r2SCAN meta-GGA predicts that the V_Pd× defect (site 2 of 3) in Ba₂Pd₄ZnIn₃ [C222] (30-atom supercell, referenced to the pure elements) has a defect formation enthalpy ΔHf of 1.04 eV. DFT (PBEsol) gives a neutral Cu vacancy (site 1 of 3) in Cu5S4 [I-42m] (36-atom cell, Cu-rich) a defect formation enthalpy ΔHf of 0.26 eV. MS0 predicts that a neutral Te vacancy (site 2 of 6) in HfZrPtTe6 [P3m1] (36-atom cell, from the pure elements) (remark: doubtful: it includes the strain energy of another functional's geometry) has a defect formation enthalpy ΔHf of 2.89 eV. MS-B86bl gives the V_C× defect in Ga₃SiCN₃ [Pm] (32-atom supercell, referenced to the pure elements) (remark: doubtful: it includes the strain energy of another functional's geometry) a defect formation enthalpy ΔHf of 4.43 eV.